We ran r2SCAN on ordered Mg0.5Cd0.5O in No. 8 and found that its largest electro-optic tensor element r_ij is 3.86 pm/V, its max. electro-optic FOM (n³r) is 30.0 pm/V and its largest electro-optic n³r normalised to the permittivity along the field is 3.86 pm/V.

When Pb6(Te2O6)(TeO3)2Br4 in C2/m is calculated with r2SCAN (remark: has imaginary modes; without LO-TO splitting), the highest optical phonon frequency at Γ is 746 cm-1.

When electrons in Li4Ba3Sn8 in C2/m is calculated with HSE06 with spin–orbit coupling, the (PF/τ)_max (300 K) is 8.5 ×10¹⁰ W/(m K² s), the (PF/τ)_max (600 K) is 15 ×10¹⁰ W/(m K² s) and the (PF/τ)_max (900 K) is 17 ×10¹⁰ W/(m K² s).

When SrGa4O7 in Pmn21 is calculated with r2SCAN, the position of the strongest Raman peak is 327 cm-1, the area % of the strongest Raman peak is 22, the absolute Raman efficiency of the dominant peak is 66 ×10⁻⁹ per cm per sr, the Raman efficiency summed over all modes is 300 ×10⁻⁹ per cm per sr and the average electronic contribution to the dielectric constant is 3.16.

We ran HSE06 with spin–orbit coupling on p-type conduction in Sr2TaO3N in No. 63 and found that its (PF/τ)_max (300 K) is 10 ×10¹⁰ W/(m K² s), its (PF/τ)_max (600 K) is 19 ×10¹⁰ W/(m K² s) and its (PF/τ)_max (900 K) is 28 ×10¹⁰ W/(m K² s).

When SrHfN2 in P4/nmm is calculated with r2SCAN, the high-frequency dielectric constant is 5.98, the lattice contribution to the static dielectric constant is 17.2, the real part of the refractive index is 2.45, the optical anisotropy Δn is 0.037, the reflectance in the transparent region below the gap is 0.176 and the optical polarizability is 9.93 Å³ per formula unit.

We ran r2SCAN on Y2MgF8 in No. 12 and found that its highest polar LO phonon frequency is 693 cm-1.

We ran r2SCAN+rVV10 on Cs2CaThTe4 in No. 10 and found that its mean force-constant self-term for Cs is 28 N/m, its mean force-constant self-term for Ca is 59 N/m, its mean force-constant self-term for Th is 131 N/m and its mean force-constant self-term for Te is 67 N/m.

We ran r2SCAN+U and HSE06 on ScV2O6 in No. 8 and found that its frequency of the strongest IR mode is 582 cm-1, its absolute infrared intensity of the most intense band is 2621 km/mol, its sum of IR intensities is 11459 km/mol and its highest polar LO phonon frequency is 1065 cm-1.

Measurements on SbSI (phase not stated) find a static permittivity of 2000 (273 K, at 100 kHz). When paraelectric antimony sulfide iodide is calculated with r2SCAN and r2SCAN+rVV10, the static dielectric constant ε_0 is 122.0.

When SnB2O3F2 in No. 157 is calculated with r2SCAN (remark: signs depend on the cell's orientation), the ionic contribution to the Pockels coefficient r33 is 5.30 pm/V, the ionic contribution to the Pockels coefficient r51 is 2.21 pm/V, the ionic contribution to the Pockels coefficient r13 is 1.84 pm/V and the ionic contribution to the Pockels coefficient r11 is 0.91 pm/V.

We ran r2SCAN on BaPdO2 in No. 63 (T = 600 K) and found that its frequency at which the normalised accumulated lattice thermal conductivity reaches 50% is 61 cm-1 and its frequency at which the normalised accumulated lattice thermal conductivity reaches 90% is 207 cm-1.